Calculated properties

According to DFT (r2SCAN), Hf2TiN4 (Pnma) has a calculated least direct gap of 0.84 eV.
At the DFT (PBEsol) level, LiCoNi4Ga2(01-18) surface (No. 166) shows a work function of 4.48 eV.
At the DFT (r2SCAN) level, CuGa3O6 (No. 11) shows a largest atomic moment of 0.95 μB, a magnetisation of 0.00 T, a size of the spin polarisation at Fermi level of 0.00 % and a lead of parallel spins over the best other order of -12 meV per magnetic atom.
According to r2SCAN+U, NiMnO3 (No. 58) has a net magnetic moment of 0.00 μB per atom. In the lab, NiMnO3 (ilmenite, R-3) shows a saturation moment per atom of 0.14 μB (approximate, per formula unit).
At the DFT (r2SCAN) level, SrTiNb2N5 (No. 6) (remark: the magnetic order is undecided) shows a largest atomic moment of 0.25 μB, a magnetisation of 0.05 T, a size of the spin polarisation at Fermi level of 17 % and a lead of parallel spins over the best other order of 0.0 meV per magnetic atom.
At the DFT (r2SCAN) level, LuMn2GaGe (No. 107) shows a largest atomic moment of 3.49 μB, a magnetisation of 0.00 T, a size of the spin polarisation at Fermi level of 0.00 % and a lead of parallel spins over the best other order of -109 meV per magnetic atom.
At the DFT (r2SCAN) level, Ag4TeO5 (No. 87) shows a density of 7.72 g/cm³, an energy above competing phases of 18 meV/atom and a cohesive energy of 3.33 eV/atom.
At the DFT (r2SCAN) level, Co5Pd3 (Cmmm) shows a calculated band gap of 0.00 eV.